Computed values

- Sr2YCoO6 (space group I4/mmm): r2SCAN+U energy separation to the next valence band of the same spin 0.05 eV
- Sr2La6Cu3TiO16 (space group Cmmm): r²SCAN energy separation to the next valence band of the same spin 0.00 eV
- Li2YPuTe4 (space group P2/m): r2SCAN+rVV10 energy separation to the next valence band of the same spin 0.17 eV
- Li2FeV(PO4)2 (space group P2_1/m): r2SCAN+U energy separation to the next valence band of the same spin 0.03 eV
- La2ZnMnO6 (space group P21/c): r2SCAN+U energy separation to the next valence band of the same spin 0.00 eV
- Na3LiBi2O6 (space group C2/m): r²SCAN energy separation to the next valence band of the same spin 0.03 eV
- MnCr(PO4)2 (space group P1): r2SCAN+U energy separation to the next valence band of the same spin 0.06 eV
- Na5MnO4 (space group Pmn2_1): r2SCAN+U energy separation to the next valence band of the same spin 0.00 eV